{"compound": "Sb2S3", "space_group": "Pnn2", "method": "r²SCAN+rVV10", "ΔHf [eV/atom]": -0.28, "observed": "Sb2S3 (stibnite, Pnma): formation enthalpy = -151.4 kJ/mol (298.15 K)"}
{"compound": "zinc sulphate (ZnSO4)", "space_group": "P3121, No. 152", "method": "GGA-PBE", "calculated Eg [eV]": 4.31}
{"compound": "bismuth telluride iodide (BiTeI)", "space_group": "P3m1, No. 156", "method": "r²SCAN+D3", "cell volume per atom [Å^3/atom]": 38.6}
{"compound": "KFeSiO4", "space_group": "F-43m, No. 216", "method": "r²SCAN+U+rVV10", "calculated Eg [eV]": 3.47}
{"compound": "caesium metavanadate (CsVO3)", "space_group": "Pbcm, No. 57", "method": "GGA-PBE", "density ρ [g/cc]": 3.36, "signed distance to the hull of all other phases (positive above) [meV/atom]": -41, "crystal binding energy relative to isolated atoms [eV/atom]": 5.48}
{"compound": "CsAgNpS3", "space_group": "Cmcm", "method": "r²SCAN", "density ρ [g/cc]": 5.70, "crystal binding energy relative to isolated atoms [eV/atom]": 4.28}
{"compound": "RhPtGa5", "space_group": "Immm, No. 71", "method": "a learned potential, on a structure that the potential relaxed and DFT didn't", "equilibrium volume V0 from ML force field relaxation only (no DFT relaxation) [Å^3/atom]": 17.51, "MLIP formation energy (MLIP-relaxed structure, no DFT relaxation) [eV/atom]": -0.464, "ML-potential decomposition energy (negative if stable, structure relaxed by the potential and not by DFT) [meV/atom]": 94}
{"compound": "rhenium tetrachloride (ReCl4)", "space_group": "I4/mmm, No. 139", "method": "r²SCAN+rVV10", "cell volume per atom [Å^3/atom]": 23.1}